DFT results

BaMgAu (P4/nmm) by DFT-PBEsol -> bulk modulus B_0 25 GPa